First-principles data

PBEsol ΔSCF on r2SCAN+rVV10 geometries gives a surface Ru atom (bonded to H and 9 Ru, and to 2 C of the adsorbate; 0.1 Å above the adsorbate-free surface's top heavy atom) beside intact adsorbed 3-hexyne on adsorbate-free Ru(0001) (at a coverage of 0.99/nm²) (remark: its lab check passed, but had no case like this) a binding energy of the Ru 3d5/2 photoemission line (zero at the Fermi level, calibrated using one measured line) of 279.84 eV and a ΔE$_{B}$(Ru 3d5/2) relative to the substrate line of -0.16 eV.